Relaxed structures from a DFT study of these cases:
- an O vacancy with added H near the interface of monoclinic HfO2(001) on amorphous SiO2
- an O vacancy near the interface of monoclinic HfO2(001) on amorphous SiO2

They can include metastable forms and reference structures, such as a clean host or a free molecule. Learned potentials proposed many of the starting structures, and made any amorphous part.

A periodic cell (HHf50O177Si39, charge +3), relaxed in HSE06:
267
Lattice="11.4649 0 0 0.1224 11.5557 0 0 0 26.6217" pbc="T T T"
O 10.601 1.869 0.096
O 2.684 8.626 0.143
O 3.533 11.366 0.093
O 0.558 4.097 0.194
O 9.742 5.456 0.307
O 1.234 6.698 0.271
O 6.892 5.979 0.455
O 2.803 2.307 0.587
O 0.525 9.383 0.627
Hf 5.684 11.278 0.697
O 7.445 0.128 0.762
Hf 9.976 9.1 0.996
Hf 3.072 6.822 1.214
Hf 0.786 2.236 1.306
Hf 9.137 0.808 1.375
Hf 8.246 4.662 1.524
Hf 2.37 10.117 1.54
Hf 4.558 3.124 1.575
Hf 11.502 5.557 1.633
Hf 6.94 7.832 1.577
O 8.321 2.709 1.672
O 5.796 9.474 1.708
O 1.208 0.326 1.802
O 3.579 4.91 1.853
O 10.53 7.349 2.032
O 10.086 10.659 2.401
O 5.397 1.431 2.484
O 6.304 4.025 2.587
O 3.187 8.352 2.585
O 10.79 1.705 2.732
O 0.794 3.814 2.655
O 7.771 6.218 2.709
O 8.483 8.657 2.653
O 3.936 10.879 2.741
O 1.629 6.27 2.808
O 9.953 4.923 2.899
O 5.623 7.356 3.093
O 3.416 2.787 3.234
O 8.156 0.606 3.281
O 1.229 9.74 3.285
Hf 7.072 2.272 3.655
Hf 4.837 9.25 3.685
Hf 0.319 11.534 3.689
Hf 2.546 4.592 3.792
Hf 9.42 7.018 3.798
Hf 3.955 0.956 4.1
Hf 8.617 10.335 4.099
Hf 10.79 3.269 4.212
Hf 6.243 5.643 4.194
Hf 1.712 7.957 4.204
O 1.912 0.736 4.431
O 6.62 9.938 4.387
O 8.785 3.037 4.471
O 4.277 5.282 4.514
O 11.203 7.455 4.592
O 5.857 1.302 5.048
O 10.51 10.551 5.04
O 1.261 3.607 5.147
O 3.614 8.24 5.127
O 8.177 5.933 5.169
O 11.116 1.477 5.321
O 6.548 3.787 5.301
O 8.927 8.399 5.321
O 4.371 10.692 5.313
O 2.038 6.059 5.398
O 3.571 2.028 5.893
O 10.44 4.45 5.861
O 5.892 6.697 5.913
O 1.317 8.966 5.927
O 8.232 11.28 5.888
Hf 1.571 1.72 6.327
Hf 8.431 4.053 6.349
Hf 6.242 10.939 6.309
Hf 3.886 6.34 6.398
Hf 10.807 8.607 6.383
Hf 9.86 0.402 6.743
Hf 5.291 2.739 6.744
Hf 0.728 5.051 6.832
Hf 7.652 7.335 6.824
Hf 3.089 9.645 6.769
O 2.126 11.429 7.042
O 8.953 2.235 7.107
O 6.695 9.123 7.089
O 4.38 4.546 7.151
O 11.298 6.855 7.25
O 6.166 1.015 7.647
O 10.841 10.251 7.642
O 1.619 3.329 7.722
O 3.966 7.938 7.747
O 8.524 5.63 7.769
O 0.071 1.258 7.932
O 4.748 10.495 7.916
O 6.981 3.596 7.952
O 2.412 5.887 8.021
O 9.308 8.172 7.995
O 8.78 0.063 8.49
O 4.246 2.421 8.518
O 1.981 9.286 8.496
O 11.098 4.676 8.579
O 6.596 7.004 8.619
Hf 7.882 1.859 8.912
Hf 1.066 11.098 8.9
Hf 3.301 4.199 8.998
Hf 5.63 8.799 8.957
Hf 10.194 6.5 9.09
Hf 4.662 0.586 9.307
Hf 0.126 2.873 9.4
Hf 9.343 9.805 9.39
Hf 7.066 5.192 9.462
Hf 2.455 7.54 9.482
O 2.671 0.259 9.662
O 7.353 9.514 9.722
O 9.603 2.417 9.856
O 5.066 4.87 9.862
O 0.499 7.061 9.929
O 6.557 0.848 10.245
O 11.231 10.135 10.197
O 1.998 3.183 10.31
O 8.942 5.361 10.377
O 4.404 7.738 10.371
O 0.437 0.992 10.549
O 7.31 3.288 10.515
O 5.104 10.232 10.506
O 2.815 5.608 10.627
O 9.665 7.93 10.677
O 4.284 1.621 11.058
O 2.086 8.817 11.096
O 8.939 10.951 11.116
O 11.221 3.859 11.233
O 6.69 6.116 11.474
Hf 2.286 1.217 11.557
Hf 9.189 3.612 11.599
Hf 4.68 5.91 11.643
Hf 7.028 10.468 11.613
Hf 11.547 8.241 11.717
Hf 6.094 2.199 11.807
Hf 3.833 9.464 11.912
Hf 10.726 11.532 11.85
Hf 1.529 4.59 12.045
O 2.983 11.129 12.319
Hf 8.352 7.031 12.428
O 7.487 8.767 12.363
O 4.984 3.868 12.479
O 1.43 6.866 12.582
O 10.966 9.82 12.694
O 9.603 1.654 12.785
O 7.182 0.672 12.869
O 2.526 2.897 12.865
O 7.586 3.067 13.03
O 3.989 7.676 12.966
O 9.302 4.948 13.075
O 10.428 7.069 13.136
O 5.42 10.53 13.078
O 0.665 0.642 13.154
O 3.249 5.377 13.263
O 4.759 1.62 13.595
Si 3.983 3.135 13.568
O 0.416 4.761 13.623
Si 2.694 6.875 13.592
Si 8.22 1.704 13.653
Si 10.548 5.589 13.917
Si 5.01 0.07 14.248
O 1.587 9.826 14.255
O 7.964 6.921 14.363
Si 0.805 11.279 14.486
O 3.941 3.584 15.068
O 2.313 7.415 15.058
O 10.761 10.99 15.051
O 3.888 11.079 15.067
O 8.18 1.683 15.267
O 6.118 0.268 15.385
O 10.404 5.453 15.507
Si 1.61 8.803 15.53
O 8.962 9.038 15.534
O 1.486 0.409 15.729
Si 8.143 7.645 15.787
O 11.531 8.619 15.925
Si 10.335 9.726 15.995
Si 6.88 1.391 16.252
Si 2.881 11.136 16.316
O 6.706 7.941 16.43
O 6.003 2.75 16.463
Si 4.619 3.606 16.528
O 2.438 9.606 16.674
O 4.783 5.167 16.89
O 8.882 6.794 16.972
Si 10.174 5.836 17.055
O 3.52 2.963 17.504
O 10.204 10.253 17.494
O 3.412 0.321 17.577
O 11.44 6.644 17.648
O 4.499 7.737 17.639
O 7.205 0.76 17.698
Si 6.004 8.338 17.814
Si 4.076 6.196 17.935
O 2.484 6.048 17.965
O 6.241 9.918 17.976
O 10.014 4.566 18.083
Si 3.085 1.695 18.38
O 1.512 1.702 18.698
Si 1.114 6.366 18.748
Si 7.03 11.096 18.752
Si 10.058 10.544 19.058
O 6.542 7.656 19.203
O 10.761 0.323 19.403
O 4.671 5.788 19.385
O 8.469 10.67 19.377
Si 10.686 4.3 19.558
O 0.622 5.109 19.638
O 3.993 1.755 19.701
O 1.31 7.649 19.696
Si 0.378 1.432 19.818
O 10.743 9.353 19.924
O 6.023 11.489 19.95
O 10.982 2.779 19.96
Si 5.98 6.418 20.067
O 7.143 5.306 20.186
Si 0.715 8.89 20.506
O 1.824 10.084 20.467
Si 4.819 0.832 20.723
O 9.686 4.828 20.715
O 1.167 0.976 21.184
Si 8.237 5.014 21.33
O 5.494 6.811 21.587
Si 2.2 11.23 21.557
O 3.797 11.554 21.55
O 5.741 1.771 21.661
O 7.719 3.673 22.135
O 0.521 8.499 22.081
O 5.173 4.229 22.272
O 8.289 6.358 22.282
Si 6.259 3.039 22.468
Si 5.174 5.766 22.763
O 1.737 10.636 23.023
Si 0.766 9.377 23.403
O 3.819 5.992 23.58
Si 7.643 6.819 23.678
O 6.328 5.911 23.923
O 6.227 2.542 24.04
O 7.219 8.338 24.032
O 10.806 9.887 23.989
O 10.233 0.819 24.338
O 0.117 3.056 24.471
O 8.323 10.582 24.497
O 1.347 8.467 24.614
O 3.712 1.662 24.75
O 11.197 5.598 24.738
O 8.677 6.392 24.828
Si 9.863 10.89 24.788
O 2.207 4.655 24.941
Si 3.666 5.317 25.034
Si 5.057 2.526 25.12
Si 11.248 1.676 25.203
Si 0.674 4.386 25.198
Si 7.358 9.477 25.182
O 4.639 4.06 25.484
Si 10.058 6.363 25.567
O 1.237 1.04 25.671
O 6.009 10.185 25.687
Si 2.837 1.148 26.008
O 10.655 7.818 25.993
H 6.567 5.888 26.17
O 4.007 6.378 26.175
Si 1.104 8.238 26.191
O 9.97 10.843 26.425
O 5.444 1.944 26.599
O 8.042 8.757 26.583

A periodic cell (HHf50O177Si39, charge +2, net moment 1 μB), relaxed in HSE06:
267
Lattice="11.4649 0 0 0.1224 11.5557 0 0 0 26.6217" pbc="T T T"
O 10.543 1.864 0.102
O 2.859 8.661 0.131
O 7.983 8.832 0.055
O 3.496 11.364 0.09
O 0.51 4.107 0.179
O 1.254 6.763 0.247
O 9.602 5.365 0.48
O 6.421 6.262 0.517
O 0.584 9.35 0.521
O 2.786 2.312 0.554
O 7.445 0.171 0.719
Hf 5.685 11.322 0.679
Hf 10.005 9.059 0.959
Hf 7.713 4.583 1.234
Hf 3.1 6.774 1.203
Hf 0.772 2.24 1.28
Hf 9.123 0.819 1.399
Hf 4.61 3.114 1.494
Hf 2.399 10.14 1.565
O 8.258 2.734 1.719
Hf 11.461 5.563 1.653
Hf 6.942 7.907 1.656
O 5.781 9.532 1.748
O 1.206 0.326 1.796
O 3.634 4.914 1.814
O 10.607 7.378 2.03
O 5.428 1.426 2.422
O 10.107 10.685 2.402
O 0.874 3.776 2.613
O 7.822 6.128 2.605
O 3.229 8.329 2.579
O 10.797 1.734 2.741
O 6.24 4.043 2.687
O 8.556 8.652 2.683
O 1.676 6.265 2.774
O 3.915 10.907 2.76
O 3.489 2.816 3.237
O 8.161 0.601 3.291
O 10.325 5.127 3.277
O 5.739 7.438 3.254
O 1.253 9.747 3.273
Hf 7.126 2.304 3.657
Hf 4.849 9.286 3.717
Hf 0.328 11.554 3.684
Hf 2.59 4.592 3.764
Hf 9.475 6.977 3.771
Hf 3.979 0.996 4.08
Hf 8.659 10.321 4.098
Hf 10.843 3.323 4.212
Hf 6.302 5.655 4.199
Hf 1.735 7.954 4.195
O 1.937 0.757 4.42
O 6.646 9.971 4.395
O 8.832 3.06 4.478
O 4.307 5.328 4.501
O 11.23 7.543 4.59
O 5.878 1.316 5.032
O 10.538 10.553 5.044
O 1.305 3.625 5.141
O 3.64 8.251 5.141
O 8.207 5.937 5.167
O 11.153 1.464 5.335
O 6.585 3.786 5.326
O 4.392 10.707 5.323
O 2.055 6.073 5.392
O 8.949 8.394 5.35
O 3.597 2.032 5.897
O 1.354 8.978 5.929
O 8.266 11.278 5.897
O 10.485 4.362 5.976
O 5.931 6.659 5.971
Hf 1.593 1.724 6.317
Hf 6.275 10.949 6.299
Hf 8.467 4.051 6.359
Hf 3.917 6.346 6.387
Hf 10.834 8.617 6.375
Hf 9.89 0.409 6.734
Hf 5.318 2.745 6.731
Hf 0.763 5.056 6.832
Hf 7.689 7.343 6.816
Hf 3.115 9.653 6.767
O 2.147 11.438 7.046
O 8.951 2.22 7.11
O 4.386 4.539 7.144
O 6.712 9.125 7.089
O 11.311 6.852 7.24
O 6.194 1.025 7.645
O 10.87 10.266 7.646
O 1.647 3.334 7.724
O 8.558 5.638 7.779
O 3.993 7.946 7.754
O 0.095 1.27 7.941
O 4.777 10.505 7.921
O 7.007 3.607 7.967
O 2.443 5.899 8.026
O 9.34 8.182 8.015
O 8.81 0.068 8.503
O 4.277 2.425 8.524
O 2.007 9.294 8.502
O 11.157 4.701 8.623
O 6.64 7.018 8.646
Hf 7.903 1.861 8.909
Hf 1.086 11.104 8.893
Hf 3.324 4.2 8.99
Hf 5.657 8.801 8.951
Hf 10.221 6.505 9.088
Hf 4.688 0.59 9.298
Hf 0.154 2.88 9.395
Hf 9.368 9.815 9.382
Hf 7.091 5.198 9.456
Hf 2.483 7.547 9.474
O 2.696 0.259 9.663
O 7.379 9.524 9.723
O 9.627 2.431 9.853
O 5.089 4.879 9.861
O 0.523 7.086 9.926
O 6.578 0.845 10.246
O 11.253 10.134 10.201
O 2.021 3.181 10.31
O 8.963 5.369 10.391
O 4.426 7.738 10.378
O 0.459 0.991 10.549
O 7.332 3.288 10.52
O 5.129 10.231 10.508
O 2.833 5.605 10.631
O 9.688 7.924 10.701
O 4.307 1.622 11.059
O 2.109 8.822 11.102
O 8.961 10.95 11.126
O 11.246 3.85 11.251
Hf 2.31 1.212 11.545
O 6.71 6.113 11.488
Hf 9.211 3.614 11.596
Hf 4.702 5.914 11.638
Hf 7.051 10.462 11.61
Hf 0.107 8.244 11.717
Hf 6.118 2.199 11.8
Hf 10.748 11.531 11.845
Hf 3.853 9.463 11.907
Hf 1.549 4.589 12.042
O 3.009 11.131 12.328
Hf 8.387 7.027 12.406
O 7.509 8.76 12.363
O 5.003 3.863 12.483
O 1.454 6.866 12.579
O 10.995 9.825 12.701
O 9.623 1.651 12.789
O 7.199 0.671 12.871
O 2.54 2.892 12.855
O 7.606 3.068 13.033
O 4.007 7.683 12.977
O 9.331 4.943 13.079
O 5.443 10.518 13.083
O 0.684 0.644 13.153
O 10.46 7.067 13.153
O 3.274 5.378 13.268
O 4.777 1.61 13.591
Si 8.239 1.703 13.649
Si 3.995 3.12 13.555
O 0.449 4.769 13.638
Si 2.713 6.875 13.591
Si 10.572 5.583 13.925
Si 5.026 0.063 14.241
O 1.601 9.824 14.259
O 8.01 6.919 14.356
Si 0.817 11.277 14.477
O 3.917 3.541 15.063
O 2.321 7.412 15.06
O 10.774 10.996 15.052
O 3.906 11.076 15.069
O 8.192 1.684 15.266
O 6.131 0.263 15.383
O 10.408 5.417 15.518
Si 1.621 8.801 15.531
O 8.971 9.054 15.542
O 1.496 0.407 15.725
Si 8.174 7.644 15.775
O 11.541 8.626 15.935
Si 10.349 9.737 15.997
Si 6.888 1.393 16.242
Si 2.891 11.135 16.309
O 6.003 2.748 16.449
O 6.727 7.911 16.412
Si 4.613 3.596 16.508
O 2.452 9.604 16.675
O 4.775 5.168 16.822
O 8.925 6.815 16.972
Si 10.196 5.83 17.061
O 3.528 2.972 17.513
O 10.221 10.273 17.495
O 3.41 0.327 17.572
O 11.491 6.616 17.623
O 4.519 7.729 17.625
O 7.208 0.771 17.695
Si 6.025 8.335 17.786
Si 4.114 6.181 17.908
O 6.266 9.917 17.919
O 2.524 6.03 18.004
O 10.009 4.597 18.133
Si 3.078 1.698 18.375
O 1.504 1.711 18.697
Si 7.03 11.09 18.727
Si 1.14 6.361 18.752
Si 10.059 10.556 19.059
O 6.566 7.682 19.186
O 4.776 5.734 19.314
O 10.752 0.34 19.416
O 8.467 10.674 19.366
Si 10.691 4.324 19.605
O 3.979 1.743 19.7
O 0.633 5.126 19.663
O 1.315 7.664 19.675
Si 0.378 1.443 19.829
O 10.743 9.362 19.921
O 5.993 11.447 19.91
O 10.991 2.795 19.981
Si 6.022 6.433 20.046
O 7.226 5.383 20.233
Si 0.716 8.894 20.499
O 1.821 10.089 20.46
Si 4.817 0.809 20.7
O 9.719 4.845 20.791
O 1.173 0.976 21.187
Si 8.265 5.024 21.41
O 5.435 6.824 21.526
O 3.8 11.54 21.546
O 5.772 1.746 21.598
Si 2.201 11.225 21.561
O 7.708 3.652 22.129
O 5.153 4.215 22.129
O 0.526 8.488 22.068
Si 6.231 3.035 22.412
O 8.291 6.294 22.452
Si 5.071 5.742 22.659
O 1.74 10.614 23.02
O 3.673 5.917 23.413
Si 0.762 9.357 23.398
Si 7.53 6.689 23.821
O 6.144 5.883 23.871
O 6.139 2.535 23.972
O 10.818 9.861 23.996
O 7.219 8.232 24.171
O 10.189 0.777 24.334
O 11.455 3.038 24.464
O 8.319 10.504 24.494
O 1.358 8.422 24.593
O 3.619 1.587 24.677
O 2.002 4.71 24.79
O 10.953 5.558 24.811
Si 9.849 10.843 24.799
Si 3.496 5.273 24.886
Si 4.947 2.487 25.027
O 8.378 6.067 25.041
Si 11.175 1.657 25.21
Si 0.51 4.389 25.183
Si 7.336 9.452 25.24
O 4.44 3.999 25.318
O 1.18 1.053 25.68
Si 9.811 6.255 25.709
O 5.984 10.198 25.677
Si 2.792 1.136 25.994
O 3.856 6.319 26.039
O 10.283 7.747 26.017
Si 1.36 8.278 26.18
H 5.777 6.185 26.415
O 9.98 10.823 26.427
O 5.356 1.884 26.49

A periodic cell (HHf50O177Si39, charge +2, net moment 1 μB), relaxed in HSE06:
267
Lattice="11.4649 0 0 0.1224 11.5557 0 0 0 26.6217" pbc="T T T"
O 10.522 1.851 0.095
O 0.526 4.107 0.105
O 2.901 8.673 0.116
O 7.927 8.796 0.069
O 3.494 11.36 0.113
O 6.178 4.407 0.24
O 1.28 6.763 0.235
O 2.792 2.319 0.533
O 9.655 5.315 0.499
O 0.595 9.322 0.505
O 7.46 0.25 0.628
Hf 5.699 11.398 0.647
Hf 10.012 9.022 0.958
Hf 3.286 6.78 1.132
Hf 0.777 2.234 1.247
Hf 7.881 4.519 1.262
Hf 9.146 0.773 1.388
Hf 4.661 3.147 1.463
Hf 0.101 5.577 1.613
Hf 2.405 10.127 1.569
Hf 6.839 8.018 1.688
O 1.203 0.326 1.786
O 8.328 2.698 1.756
O 3.677 4.913 1.806
O 5.812 9.678 1.824
O 10.632 7.359 2.007
O 5.441 1.425 2.373
O 7.744 6.155 2.436
O 10.116 10.664 2.393
O 0.898 3.788 2.571
O 3.252 8.358 2.586
O 10.812 1.735 2.729
O 6.304 3.984 2.728
O 8.566 8.644 2.683
O 1.735 6.272 2.762
O 3.86 10.931 2.805
O 3.514 2.827 3.202
O 10.286 5.098 3.186
O 8.146 0.56 3.259
O 1.237 9.74 3.268
O 5.803 7.515 3.358
Hf 0.208 -0.001 3.675
Hf 7.135 2.272 3.682
Hf 2.602 4.598 3.746
Hf 9.489 6.97 3.728
Hf 4.822 9.334 3.76
Hf 3.963 1.021 4.067
Hf 8.657 10.305 4.105
Hf 10.846 3.332 4.182
Hf 6.293 5.648 4.171
Hf 1.749 7.948 4.171
O 1.93 0.774 4.417
O 6.645 9.988 4.428
O 8.84 3.036 4.479
O 4.316 5.335 4.491
O 11.225 7.523 4.565
O 5.864 1.313 5.024
O 10.537 10.555 5.039
O 1.301 3.63 5.112
O 8.199 5.928 5.081
O 3.638 8.254 5.154
O 11.148 1.471 5.329
O 6.592 3.781 5.341
O 8.954 8.381 5.341
O 4.384 10.722 5.346
O 2.064 6.07 5.386
O 3.589 2.052 5.886
O 10.483 4.389 5.934
O 1.351 8.97 5.916
O 8.268 11.293 5.895
O 5.941 6.617 5.984
Hf 1.587 1.728 6.309
Hf 8.469 4.048 6.347
Hf 6.277 10.949 6.309
Hf 3.921 6.347 6.389
Hf 10.836 8.614 6.362
Hf 9.893 0.413 6.727
Hf 5.313 2.749 6.731
Hf 0.761 5.059 6.814
Hf 7.685 7.342 6.793
Hf 3.103 9.652 6.772
O 2.141 11.441 7.041
O 8.959 2.23 7.112
O 4.38 4.538 7.143
O 6.714 9.12 7.09
O 11.316 6.855 7.231
O 6.193 1.033 7.644
O 10.87 10.265 7.637
O 1.642 3.34 7.711
O 8.557 5.644 7.739
O 3.993 7.943 7.758
O 0.093 1.273 7.939
O 4.779 10.501 7.927
O 7.009 3.61 7.969
O 2.44 5.899 8.022
O 9.342 8.182 8.01
O 8.808 0.068 8.498
O 4.27 2.423 8.523
O 2.001 9.292 8.502
O 11.145 4.697 8.6
O 6.648 7.019 8.643
Hf 7.902 1.862 8.907
Hf 1.081 11.106 8.89
Hf 3.319 4.201 8.987
Hf 5.659 8.796 8.952
Hf 10.22 6.505 9.076
Hf 4.686 0.589 9.297
Hf 0.149 2.884 9.388
Hf 7.088 5.198 9.443
Hf 9.366 9.816 9.373
Hf 2.481 7.543 9.473
O 2.694 0.255 9.662
O 7.38 9.522 9.723
O 9.627 2.427 9.853
O 5.087 4.88 9.858
O 0.519 7.082 9.92
O 6.577 0.843 10.244
O 11.249 10.133 10.195
O 2.016 3.18 10.304
O 8.96 5.359 10.364
O 4.426 7.734 10.38
O 0.456 0.99 10.545
O 7.329 3.285 10.519
O 5.129 10.226 10.509
O 2.832 5.603 10.627
O 9.686 7.914 10.705
O 4.306 1.618 11.059
O 2.107 8.817 11.101
O 8.961 10.948 11.122
O 11.243 3.859 11.241
Hf 2.308 1.21 11.543
O 6.713 6.112 11.492
Hf 9.207 3.615 11.588
Hf 4.704 5.912 11.636
Hf 7.051 10.46 11.608
Hf 0.104 8.236 11.717
Hf 6.117 2.196 11.799
Hf 10.746 11.527 11.84
Hf 3.851 9.46 11.907
Hf 1.545 4.589 12.041
O 3.008 11.129 12.327
Hf 8.39 7.03 12.411
O 7.508 8.76 12.369
O 5.002 3.859 12.479
O 1.453 6.856 12.572
O 10.994 9.821 12.696
O 9.625 1.651 12.782
O 7.2 0.67 12.868
O 2.539 2.89 12.854
O 7.606 3.066 13.03
O 4.002 7.683 12.98
O 0.685 0.641 13.148
O 9.328 4.947 13.068
O 5.444 10.517 13.078
O 10.466 7.064 13.164
O 3.273 5.376 13.265
O 4.774 1.608 13.594
Si 8.241 1.701 13.644
Si 3.995 3.12 13.553
O 0.444 4.763 13.638
Si 2.71 6.87 13.589
Si 10.565 5.575 13.932
Si 5.027 0.059 14.24
O 1.596 9.816 14.258
O 8.043 6.925 14.368
Si 0.82 11.275 14.472
O 10.776 11.004 15.047
O 3.926 3.553 15.059
O 2.304 7.402 15.057
O 3.912 11.06 15.067
O 8.197 1.678 15.261
O 6.136 0.255 15.379
O 10.391 5.38 15.524
Si 1.611 8.793 15.531
O 8.962 9.085 15.554
O 1.504 0.399 15.718
Si 8.206 7.653 15.785
O 11.531 8.633 15.944
Si 10.348 9.755 16.004
Si 6.893 1.384 16.237
Si 2.894 11.12 16.304
O 6.006 2.736 16.444
O 6.753 7.868 16.428
Si 4.619 3.586 16.507
O 2.453 9.591 16.671
O 4.801 5.149 16.842
O 8.998 6.859 16.981
Si 10.234 5.829 17.068
O 3.525 2.955 17.499
O 10.235 10.302 17.5
O 3.407 0.312 17.569
O 0.117 6.561 17.575
O 7.216 0.769 17.691
O 4.556 7.711 17.661
Si 6.06 8.325 17.795
Si 4.176 6.158 17.95
O 6.295 9.909 17.89
O 2.593 5.993 18.085
O 10.011 4.642 18.189
Si 3.072 1.686 18.365
O 1.499 1.701 18.692
Si 7.037 11.083 18.716
Si 1.183 6.352 18.761
Si 10.063 10.568 19.067
O 6.626 7.704 19.2
O 4.891 5.716 19.332
O 10.744 0.354 19.442
O 8.469 10.675 19.37
O 1.323 7.687 19.643
O 3.972 1.731 19.689
Si 10.709 4.349 19.652
O 0.649 5.152 19.701
Si 0.382 1.451 19.838
O 10.748 9.37 19.922
O 5.975 11.415 19.885
O 11.01 2.811 19.99
Si 6.11 6.453 20.072
O 7.335 5.441 20.302
Si 0.725 8.901 20.489
O 1.824 10.101 20.456
Si 4.816 0.792 20.68
O 9.777 4.845 20.885
O 1.184 0.985 21.194
O 5.797 1.735 21.543
Si 8.318 5.01 21.499
O 5.508 6.839 21.547
O 3.806 11.54 21.548
Si 2.204 11.228 21.565
O 7.726 3.617 22.143
O 5.181 4.211 22.064
O 0.547 8.476 22.055
Si 6.235 3.017 22.377
Si 5.063 5.726 22.62
O 8.325 6.206 22.631
O 1.736 10.609 23.019
O 3.618 5.93 23.266
Si 0.773 9.337 23.393
O 6.094 2.495 23.926
O 6.076 5.812 23.899
Si 7.454 6.632 23.925
O 10.819 9.819 23.989
O 7.145 8.185 24.201
O 10.168 0.723 24.335
O 11.379 2.996 24.43
O 8.312 10.428 24.488
O 3.567 1.477 24.632
O 1.831 4.777 24.563
O 1.375 8.407 24.588
Si 3.346 5.261 24.715
O 10.777 5.494 24.762
Si 9.837 10.786 24.793
Si 4.853 2.447 24.926
O 4.254 3.938 25.039
Si 0.41 4.376 25.107
Si 11.143 1.624 25.202
Si 7.296 9.42 25.249
O 8.206 6.059 25.256
O 1.158 1.058 25.7
Si 9.735 6.229 25.735
O 5.968 10.207 25.684
O 3.716 6.232 25.915
Si 2.778 1.113 25.998
H 5.908 4.788 26.015
O 10.211 7.717 26.007
Si 1.412 8.263 26.178
O 5.285 1.908 26.418
O 9.969 10.776 26.422
